| formula | space group | case | method | remark | result |
|---|---|---|---|---|---|
| amorphous Ga2O3 | - | Ga atom (bonded to 4 O at 1.81 to 1.90 Å), defect-free, quenched sample 6 | r²SCAN with semicore states | such values missed their lab check; a learned potential made the glass | ⁷¹Ga QCC (C_Q) -23.8 MHz |
| amorphous In-Ga-Zn oxide (In:Ga:Zn = 2:3:1) | - | Ga atom (bonded to 4 O; 2.56 Å from the defect) at interstitial H (charge +1; as a hydroxyl; nearest metals Zn at 2.5 Å, Ga at 2.6 Å, In at 2.6 Å, In at 2.7 Å and In at 2.7 Å) | HSE06 on r²SCAN geometries | such values missed their lab check; a learned potential made the glass | ⁷¹Ga QCC (C_Q) -17.9 MHz |
| W migration along a Σ3 [1-10](111) symmetric tilt boundary of bcc-Mo | - | - | r2SCAN | this method missed its lab check | energy of substitutional W relative to the lowest-energy W configuration there 0.00 eV; energy of the W_Mo–V_Mo pair relative to the most stable W state there 1.11 eV; interstitial or interstitialcy W defect energy, with the most stable W state there as zero 1.15 eV |
| clean Ti(0001) | - | reacted MeOH (split into CH3O (on Ti) and H (on Ti)), coverage 0.84 per nm² | r²SCAN on r²SCAN+rVV10 geometries | other products may be lower | electron work function (EWF) with adsorbate 4.07 eV |
| the gas-phase silylation Ir(cod)Cp + SiH4 → Ir(SiH3)(cod) + CpH | - | cod: 1,5-cyclooctadiene | transition-state theory with Eckart tunneling on ωB97M-V//ωB97X-D3(BJ) | not checked against measurements; in ωB97M-V at 300 °C it's limited by the products' separation, so only an upper bound; a lower saddle may exist | common logarithm of the high-pressure limiting rate coefficient in cm³ molecule⁻¹ s⁻¹ at 100 °C -35.8; common logarithm of the high-pressure limiting rate coefficient in cm³ molecule⁻¹ s⁻¹ at 200 °C -29.6; common logarithm of the high-pressure limiting rate coefficient in cm³ molecule⁻¹ s⁻¹ at 300 °C -25.7; common logarithm of the high-pressure limiting rate coefficient in cm³ molecule⁻¹ s⁻¹ at 400 °C -23.5 |
| GaN | - | pair made of a missing N atom and Zn replacing Ga (v_{N}–Zn_{Ga}), net spin 1 μB at charge +1 and 0 μB at charge 0 | HISS | one charge is never the lowest (negative U); this method missed its lab check | donor level (1+/0) above E_v 1.33 eV; donor ionization energy (1+/0) 2.73 eV |
| zinc-blende SiGe | F-43m | Au on Si's site, an ordered alloy, net spin 2 μB at charge +1 and 1 μB at charge 0 | DD-r²SCAN | the spin is unsure; a lower electronic state was found; such values missed their lab check | Franck–Condon shift d_FC in charge state +1, from the geometry of charge state 0 0.10 eV; S_HR in charge state +1, from the geometry of charge state 0 7.9; effective phonon energy at charge +1, +1/0 configuration coordinate 13 meV; Franck–Condon shift d_FC in charge state 0, from the geometry of charge state +1 0.10 eV; S_HR in charge state 0, from the geometry of charge state +1 7.2; effective phonon energy at charge 0, +1/0 configuration coordinate 14 meV |
| Hdmap adsorbed on Al-terminated NiAl(100) | - | Hdmap: 1-dimethylamino-2-propanol | r²SCAN+rVV10//rev-vdW-DF2 | the same calculation in rev-vdW-DF2 missed its lab check on binding energies | Gibbs adsorption energy within the harmonic approximation at 200 °C and 10 Pa -0.34 eV; Gibbs adsorption energy within the harmonic approximation at 300 °C and 10 Pa -0.04 eV; Gibbs adsorption energy within the harmonic approximation at 400 °C and 10 Pa 0.25 eV |